Crystal & Symmetry & System & Method & Remark & Result \\
\hline
BiYLaTe & R3m & (11-20) facet, 9.0 Å film & DFT (r2SCAN) & - & surface energy 0.87 J/m2 \\
NbLiTe2 & P6_3/mmc & neutral Te antisite on the Li site, 32-atom cell & hybrid DFT (HSE06) & doubtful & net spin moment of the cell 1 μB; largest spin moment on one atom 0.310 μB \\
Zr5Ge3 & Fmmm & Si substituting for Ge (9-fold site), 1 in 12 & MACE-MPA-0 (machine-learned potential) & - & substitution energy -0.15 eV \\
ordered Zr0.6Ti0.4N & I4/mmm & (110) facet, 8.9 Å film & DFT-PBEsol & - & surface energy 1.49 J/m2 \\
hexagonal Pd2Si & - & Al-on-Pd substitution (11-fold site), 5.56% Al & vdW-DF3-opt2 & - & density of states within about 0.4 eV of the Fermi level 0.206 states/eV per atom \\
Mg2SeTe & I-42d & - & hybrid DFT (HSE06) & - & volume 29.7 Å³/atom \\
ordered ZnS0.875Se0.125 & P-4m2 & - & BEEF-vdW & - & theoretical widest gap near the Fermi level 1.822 eV; theoretical gap between filled and empty levels 1.822 eV \\
HfSnGe2O7 & C2 & - & evGW0@r2SCAN & - & theoretical widest gap near the Fermi level 4.736 eV; theoretical gap between filled and empty levels 4.736 eV \\
Zn3Cu3Au2 & Pmmm & neutral Zn antisite on the Au site, 32-atom cell & DFT (r2SCAN) & - & mean outward shift of the defect site's first shell of neighbours -0.039 Å; largest shift of a host atom 0.056 Å \\
ZnCoRhMn & F-43m & - & DFT-PBEsol & - & formation energy -0.10 eV/atom \\
Zn2Rh4Sc2B & I4/mmm & - & hybrid DFT (HSE06) & - & density of states within about 0.4 eV of the Fermi level 0.293 states/eV per atom \\
Ge10SiC & Cm & neutral Ge vacancy (site 2 of 10), 36-atom cell, from the pure elements & hybrid DFT (HSE06) & doubtful: it includes the strain energy of another functional's geometry & formation energy 2.68 eV \\